amorphous InGaZnO4 cooled from the melt at 270 K/ps, O atom (bonded to 1 In and 3 Zn; to 1 In and 2 Zn without the defect; 2.49 Å from the defect) at interstitial H (charge +1; as a hydroxyl; nearest metals Ga at 2.5 Å, In at 2.7 Å, Zn at 3.0 Å, In at 3.2 Å and Ga at 3.6 Å) by HSE06 on r2SCAN geometries (remark: such values missed their lab check; a learned potential made the glass) → ¹⁷O quadrupole coupling constant (C_Q) 3.51 MHz